{"compound": "ZnCrIrO6", "space_group": "P42nm", "method": "r2SCAN", "phonon band centre [1/cm]": 376, "θD (from mean phonon frequency) [K]": 721, "widest phononic band gap [1/cm]": 22, "vibrational zero-point energy [meV atom⁻¹]": 69.9, "specific heat capacity at constant volume cV (T = 298 K) [J/g·K]": 0.415}
{"compound": "As2BaGa2O7", "space_group": "R32", "method": "r2SCAN", "centroid of the Ba-projected phonon DOS [1/cm]": 85, "centroid of the Ga-projected phonon DOS [1/cm]": 255, "centroid of the As-projected phonon DOS [1/cm]": 234, "centroid of the O-projected phonon DOS [1/cm]": 434}
{"compound": "stannite Ag2SnTe4Zn", "method": "r2SCAN+rVV10", "phonon band centre [1/cm]": 107, "θD (from mean phonon frequency) [K]": 204, "widest phononic band gap [1/cm]": 0, "vibrational zero-point energy [meV atom⁻¹]": 19.8, "specific heat capacity at constant volume cV (T = 298 K) [J/g·K]": 0.213}
{"compound": "delafossite silver gallium oxide", "space_group": "R-3m", "method": "r2SCAN", "centroid of the Ag-projected phonon DOS [1/cm]": 126, "centroid of the Ga-projected phonon DOS [1/cm]": 234, "centroid of the O-projected phonon DOS [1/cm]": 470}
{"compound": "AlNiS2", "space_group": "I212121", "method": "r2SCAN", "phonon band centre [1/cm]": 259, "θD (from mean phonon frequency) [K]": 497, "widest phononic band gap [1/cm]": 52, "vibrational zero-point energy [meV atom⁻¹]": 48.2, "specific heat capacity at constant volume cV (T = 298 K) [J/g·K]": 0.572}
{"compound": "Co3Ta", "space_group": "R-3m", "method": "r2SCAN", "centroid of the Ta-projected phonon DOS [1/cm]": 123, "centroid of the Co-projected phonon DOS [1/cm]": 215}
{"compound": "AsAu3S3", "space_group": "R3c", "method": "r2SCAN", "centroid of the Au-projected phonon DOS [1/cm]": 72, "centroid of the As-projected phonon DOS [1/cm]": 160, "centroid of the S-projected phonon DOS [1/cm]": 286}
{"compound": "H6K2MgRu", "space_group": "P-3m1", "method": "r2SCAN", "centroid of the K-projected phonon DOS [1/cm]": 108, "centroid of the Mg-projected phonon DOS [1/cm]": 272, "centroid of the Ru-projected phonon DOS [1/cm]": 173, "centroid of the H-projected phonon DOS [1/cm]": 1014}
{"compound": "Cu2O3", "space_group": "R-3c", "method": "r2SCAN", "centroid of the Cu-projected phonon DOS [1/cm]": 257, "centroid of the O-projected phonon DOS [1/cm]": 439}
{"compound": "NaSmTe2", "space_group": "R-3m", "method": "r2SCAN+rVV10", "centroid of the Na-projected phonon DOS [1/cm]": 130, "centroid of the Sm-projected phonon DOS [1/cm]": 96, "centroid of the Te-projected phonon DOS [1/cm]": 95}
{"compound": "L21 AlNi2Sc", "method": "r2SCAN", "centroid of the Sc-projected phonon DOS [1/cm]": 245, "centroid of the Ni-projected phonon DOS [1/cm]": 147, "centroid of the Al-projected phonon DOS [1/cm]": 272}
{"compound": "Mo3S4Te4W", "space_group": "P-6m2", "method": "r2SCAN+rVV10", "phonon band centre [1/cm]": 216, "θD (from mean phonon frequency) [K]": 414, "widest phononic band gap [1/cm]": 29, "vibrational zero-point energy [meV atom⁻¹]": 40.1, "specific heat capacity at constant volume cV (T = 298 K) [J/g·K]": 0.243}
{"compound": "epsilon-FeSi", "space_group": "P213", "method": "r2SCAN", "centroid of the Fe-projected phonon DOS [1/cm]": 252, "centroid of the Si-projected phonon DOS [1/cm]": 322}
{"compound": "CoSO4·H2O", "space_group": "C2/c", "method": "r2SCAN+U", "centroid of the Co-projected phonon DOS [1/cm]": 202, "centroid of the H-projected phonon DOS [1/cm]": 1699, "centroid of the S-projected phonon DOS [1/cm]": 686, "centroid of the O-projected phonon DOS [1/cm]": 503}
{"compound": "MgZnNI", "space_group": "Pnma", "method": "r2SCAN", "centroid of the Mg-projected phonon DOS [1/cm]": 243, "centroid of the Zn-projected phonon DOS [1/cm]": 167, "centroid of the N-projected phonon DOS [1/cm]": 538, "centroid of the I-projected phonon DOS [1/cm]": 79}
{"compound": "Lu2Se3", "space_group": "Fddd", "method": "r2SCAN+rVV10", "centroid of the Lu-projected phonon DOS [1/cm]": 103, "centroid of the Se-projected phonon DOS [1/cm]": 148}